- Rh2Sb (space group Pnma): r2SCAN highest phonon energy 29 meV
- orthorhombic Pd2B (space group #58): r2SCAN highest phonon energy 82 meV